First-principles data

Within AM05, Co8Si (space group I4/mmm) is found to have a magnetic moment of 1.24 μB per atom.